When PtCoSi$_{4}$ (R-3m) (pressure: 16 GPa) is calculated with SevenNet-l3i5 (machine-learned potential), the volume is 13.2 Å³ per atom.

We ran DFT-LDA on Zr$_{4}$SSe$_{6}$Te (P3m1) and found that its mean density of states in a window of roughly ±0.4 eV centred on E$_{F}$ is 0.181 states/eV per atom.

We ran rev-vdW-DF2 on a sheet of BN (both in-plane lattice constants changed by +3%) and found that its strain energy is 49.67 meV atom⁻¹ and its mean in-plane 2D stress (positive = tensile) is 9.235 N/m.

When MgZn$_{5}$S$_{6}$ (P3m1) (constrained to the CdZn$_{5}$S$_{6}$ lattice) is calculated with PBEsol+U, the computed minimum direct band gap is 2.675 eV.

We ran PET-OMat-S (machine-learned potential) on ScIn$_{2}$Al$_{2}$N$_{5}$ (C2/m) and found that its incompressibility is 191 GPa.

When PtAu (P4/mmm) (biaxially strained by +1% in the (110) plane) is calculated with DFT (PBEsol) (remark: without LO-TO splitting), the maximum zone-center phonon frequency (no LO-TO splitting) is 174 1/cm.

We ran DFT (PBE) on MgZnO$_{2}$ (P3m1) (P3m1 ordered phase, 17% dissimilar pairs) and found that its a-axis lattice constant is 3.295 angstrom, its c lattice constant is 15.65 angstrom, its density is 4.119 g/cm³ and its ⟨d$_{NN}$⟩ is 1.995 angstrom.

When WMoN$_{2}$Br$_{2}$ (P-6m2) is calculated with DFT-LDA (remark: doubtful: it includes the strain energy of another functional's geometry), the enthalpy of formation is -0.02 eV atom⁻¹.